## TiBr4 (space group P21/c)
r2SCAN+rVV10 shifted to the HSE06 gap results
long-wavelength refractive index: 1.98
high-frequency dielectric constant ε∞: 3.93
RI at 589 nm: 2.08
long-wavelength refractive-index anisotropy: 0.001
optical birefringence at 589 nm: 0.001
Abbe number: 12

## Bi4Sb2S9 (space group C2/c)
r2SCAN shifted to the HSE06 gap with spin–orbit coupling results
long-wavelength refractive index: 3.27
high-frequency dielectric constant ε∞: 10.7
RI at 589 nm: 4.36
long-wavelength refractive-index anisotropy: 0.241
optical birefringence at 589 nm: 0.618
energy at which direct absorption first reaches 1 per micrometre: 1.87 eV

## NaAgF₆ (space group R3̄)
r2SCAN shifted to the HSE06 gap results
long-wavelength refractive index: 1.84
high-frequency dielectric constant ε∞: 3.37
RI at 589 nm: 1.92
long-wavelength refractive-index anisotropy: 0.011
optical birefringence at 589 nm: 0.012
Abbe number: 13

## C₁₃H₁₇N₃O₄ (space group P1̄)
r2SCAN+rVV10 shifted to the HSE06 gap results
long-wavelength refractive index: 1.68
high-frequency dielectric constant ε∞: 2.82
RI at 589 nm: 1.71
long-wavelength refractive-index anisotropy: 0.119
optical birefringence at 589 nm: 0.131
Abbe number: 29

## RbPuBr6 (space group C2/m)
r2SCAN+rVV10 shifted to the HSE06 gap results
long-wavelength refractive index: 2.26
high-frequency dielectric constant ε∞: 5.12
RI at 589 nm: 2.43
long-wavelength refractive-index anisotropy: 0.110
optical birefringence at 589 nm: 0.113
energy at which direct absorption first reaches 1 per micrometre: 1.13 eV

## Pb(BF₄)Br (space group C2/m)
r2SCAN+rVV10 shifted to the HSE06 gap results
long-wavelength refractive index: 1.72
high-frequency dielectric constant ε∞: 2.96
RI at 589 nm: 1.76
long-wavelength refractive-index anisotropy: 0.208
optical birefringence at 589 nm: 0.235
Abbe number: 29

## PbInI₂Cl (space group Cmcm)
r2SCAN+rVV10 shifted to the HSE06 gap results
long-wavelength refractive index: 2.47
high-frequency dielectric constant ε∞: 6.11
RI at 589 nm: 2.70
long-wavelength refractive-index anisotropy: 0.199
optical birefringence at 589 nm: 0.280
Abbe number: 7.8

## B1 lead(II) sulfide
r2SCAN+rVV10 shifted to the HSE06 gap results
long-wavelength refractive index: 3.71
high-frequency dielectric constant ε∞: 13.7
RI at 589 nm: 4.49
energy at which direct absorption first reaches 1 per micrometre: 0.94 eV
calculated absorption onset relative to the band gap: 0.13 eV
energy at which direct absorption first reaches 10 per micrometre: 1.99 eV
measured: refractive index = 4.3 (galena, at 589 nm), electronic permittivity = 17.2 (298 K)

## Na₃ScPu₂Te₆ (space group C2/m)
r2SCAN+rVV10 shifted to the HSE06 gap results
long-wavelength refractive index: 2.58
high-frequency dielectric constant ε∞: 6.65
RI at 589 nm: 2.91
long-wavelength refractive-index anisotropy: 0.248
optical birefringence at 589 nm: 0.469
energy at which direct absorption first reaches 1 per micrometre: 2.13 eV

## Na4SiO4 (space group P-1)
r2SCAN shifted to the HSE06 gap results
long-wavelength refractive index: 1.53
high-frequency dielectric constant ε∞: 2.34
RI at 589 nm: 1.55
long-wavelength refractive-index anisotropy: 0.006
optical birefringence at 589 nm: 0.007
Abbe number: 50
measured: refractive index = 1.53 (single listed value)

## Na2Pt(SeO3)2 (space group C2/m)
r2SCAN shifted to the HSE06 gap results
long-wavelength refractive index: 1.86
high-frequency dielectric constant ε∞: 3.45
RI at 589 nm: 1.90
long-wavelength refractive-index anisotropy: 0.216
optical birefringence at 589 nm: 0.249
Abbe number: 25

## C7H4N2O2S2 (space group P21/c)
r2SCAN+rVV10 shifted to the HSE06 gap results
long-wavelength refractive index: 2.07
high-frequency dielectric constant ε∞: 4.27
RI at 589 nm: 2.25
long-wavelength refractive-index anisotropy: 0.669
optical birefringence at 589 nm: 0.885
Abbe number: 5.2